DFT results

At the MS-PBEl level, the (100) face of tetragonal Y$_2$Au$_2$Bi [P4/mbm, No. 127] (thickness t = 3.9 Å) shows an E$_{vac}$ − E$_F$ of 4.0 eV.
According to OFR2, the (100) face of monoclinic ScMo$_5$ [C2/m, No. 12] (thickness t = 19.1 Å) has an E$_{vac}$ − E$_F$ of 3.9 eV.
According to PBEsol, the (101) surface of LaPd4In2 [I4/mmm] (8.7 Å film) has an E$_{vac}$ − E$_F$ of 4.5 eV.
At the r²SCAN level, a (10-10) film of Ca3IrAl3Si2 (about 12 Å thick (on the ordered crystal's own axes)) shows an E$_{vac}$ − E$_F$ of 2.9 eV.